First-principles data

When Ru(acac)2(CO)2* -> Ru(acac)2(CO)* + CO* on Ru(0001), O precoverage 5.0 per nm² (1.59 nm² cell, acac: acetylacetonate) is calculated with rev-vdW-DF2, the ruthenium-carbon distance in the activated complex (bond being broken) is 2.57 Å, the ν‡ (magnitude of the imaginary frequency, fixed slab) is 97 cm-1, the q_ads(TS), net Bader charge is -0.78 e and the zero-point energy correction to the forward activation energy is 0.00 eV.